Calculated properties

zinc blende gallium arsenide, Ptᵢ, lowest-energy configuration for each charge state; r2SCAN meta-GGA; donor level (0/+) above E_v: 0.10 eV; pressure derivative of the (+1/0) level position above the valence-band maximum: -22 meV/GPa; pressure coefficient of E_C − ε(+1/0): 132 meV/GPa
4H-SiC [P63mc], S on C's site next to interstitial N, on the hexagonal site of C, net spin 1 μB at charge 0 and 0 μB at charge -1, in a metastable form at charge 0; HISS (remark: one charge is never the lowest (negative U); this method missed its lab check); acceptor level (−/0) above E_v: 1.71 eV; acceptor level (−/0) below E_c: 1.97 eV
HfZrO₄ (HZO) [Pc, no. 7], (La_Zr–V_O) defect complex, O position, neighbour shell 1 Hf + 2 Zr averaging 2.11 Å, spin moment 0 μB at q = -1, 1 μB at q = -2; DD-r2SCAN (remark: one charge is never the lowest (negative U)); double acceptor level (2−/−) above E_v: 5.65 eV; double acceptor level (2−/−) below E_c: 0.68 eV
MgZn₃Se₄ [P-43m, no. 215], Ru_Mg, atomically ordered alloy; G0W0@r2SCAN + r2SCAN relaxation energies (remark: less sure for a partly filled d or f shell; the host's gap may be too narrow; not converged with the cell's size; not checked against measurements); double donor level (+/2+) above E_v: 0.97 eV
wurtzite AlN [P63mc], Be on Al's site next to a vacancy of Al, in its lowest form at each charge; HSE06 hybrid DFT (remark: the spin is unsure; the pair may not be bound; not checked against measurements); double acceptor level (2−/−) above E_v: 2.28 eV; pressure derivative of the (-1/-2) level position above the valence-band maximum: 8 meV/GPa; pressure coefficient of E_C − ε(-1/-2): 36 meV/GPa
HfO2 [Pca21], Na on Hf's site; DD-RSH-CAM; transition level (−/+) above E_v: 1.94 eV; transition level (−/+) below E_c: 5.18 eV
low quartz (silica), (B_Si–Cuᵢ) defect complex, net magnetization 1 μB (q = -1), 0 μB (q = -2), metastable geometry for q = -2; r2SCAN meta-GGA (remark: one charge is never the lowest (negative U); this method missed its lab check); double acceptor level (2−/−) above E_v: 5.58 eV; double acceptor level (2−/−) below E_c: 1.03 eV
beta-Ga2O3 [C2/m], Hf on Ga's site next to a vacancy of Ga, in its lowest form at each charge; HSE06 hybrid DFT (remark: its two charges lie on unlike sites or axes; not checked against measurements); transition level (2−/0) above E_v: 1.84 eV; pressure derivative of the (0/-2) level position above the valence-band maximum: 15 meV/GPa; pressure coefficient of E_C − ε(0/-2): 31 meV/GPa
MgZn7Se8 [No. 216], potassium-for-zinc substitution, ordered alloy, Wyckoff position 4b, coordinated by 4 Se at an average distance of 2.47 Å; DD-RSH-CAM (remark: a lower state may be missing; this method missed its lab check); donor level (0/+) above E_v: 0.52 eV; donor level (0/+) below E_c: 2.68 eV; acceptor level (−/0) above E_v: 0.84 eV; acceptor level (−/0) below E_c: 2.36 eV
α-alumina [R-3c, no. 167], (Ge_Al–Hf_Al) defect complex, lowest-energy configuration for each charge state; r2SCAN meta-GGA (remark: not checked against measurements); double acceptor level (2−/−) above E_v: 6.14 eV; pressure derivative of the (-1/-2) level position above the valence-band maximum: 32 meV/GPa; pressure coefficient of E_C − ε(-1/-2): 18 meV/GPa
cristobalite-like germanium diselenide [I-42d, no. 122], Pd_Ge; r2SCAN+rVV10 with HSE06 band edges (remark: less sure for a partly filled d or f shell; a charge may not be stable); triple acceptor level (3−/2−) above E_v: 2.19 eV; triple acceptor level (3−/2−) below E_c: 0.18 eV
c-silicon, (Au_Si–Naᵢ) defect complex, net magnetization 1 μB (q = +1), 0 μB (q = 0); HSE06 hybrid DFT (remark: the spin is unsure); donor level (0/+) above E_v: 0.28 eV; donor level (0/+) below E_c: 0.86 eV